Within GGA-PBEsol, hexagonal Mo7WN8 (P-6m2) (under uniaxial strain of -2% in the [1-100] direction) is found to have a strain-induced change in total energy of 7.251 meV per atom and a uniaxial stress σ (positive in tension) of -11.66 GPa.

Within MACE-MPA-0 (machine-learned potential), hexagonal WZrN2 (P-6) (biaxial ε∥ = -1.5%, (10-10) plane) is found to have a strain-induced change in total energy of -2.375 meV per atom and an average in-plane stress (σxx + σyy)/2 (tensile > 0) of -1.232 GPa.

tetragonal Cu2CaO2 (I41/amd) (under uniaxial strain of -1.6% in the [110] direction) was studied in MACE-MPA-0 (machine-learned potential), where its strain-induced change in total energy equals 0.676 meV per atom and its uniaxial stress σ (positive in tension) equals -1.003 GPa.

rhombohedral Co3IrSi4 (R3) (strained +4.5% in shear between [0001] and [1-100]) was studied in revPBE, where its strain-induced change in total energy equals 7.272 meV per atom and its τ equals 4.424 GPa.

Within SevenNet-l3i5 (machine-learned potential), antifluorite Li2O (biaxial ε∥ = +1.2%, (001) plane) is found to have a strain-induced change in total energy of 1.506 meV per atom and an average in-plane stress (σxx + σyy)/2 (tensile > 0) of 2.355 GPa.

Within PBE+D4, Al2PAs (R3m) (+1.5% uniaxial strain along [11-20]) is found to have a strain-induced change in total energy of 1.748 meV per atom and a uniaxial stress σ (positive in tension) of 1.728 GPa.

monoclinic NiPt2PdSi4 (Pm) (strained +3% in shear between [001] and [100]) was studied in PET-OMAD-S (machine-learned potential), where its strain-induced change in total energy equals 4.068 meV per atom and its τ equals 3.082 GPa.

Within GGA-PBE, rhombohedral SnGe2Si7 (R3m) (under biaxial strain of +2.25% in the (0001) plane, other dimensions fixed) is found to have a strain-induced change in total energy of 12.46 meV per atom and an average in-plane stress (σxx + σyy)/2 (tensile > 0) of 3.821 GPa.